Simulation summary

the gas-phase dissociative electron attachment e⁻ + Al(acac)3 → Al(acac)2⁻ + acac, acac: acetylacetonato
functional: B2GP-PLYP-D3(BJ)//ωB97X-D3(BJ)
remark: not checked against measurements; a ground state's spin is unsure
thermochemical threshold Eth(0 K): 3.67 eV